Computed values

According to vdW-DF-cx, SrCaSnPbO6 (space group I-4, #82) (remark: doubtful: the cell and its end members may not have kept one structure) has an energy of mixing ΔE_mix (reference states: SrCaSn2O6 and SrCaPb2O6, both in space group I-42m) of 4.773 meV atom⁻¹.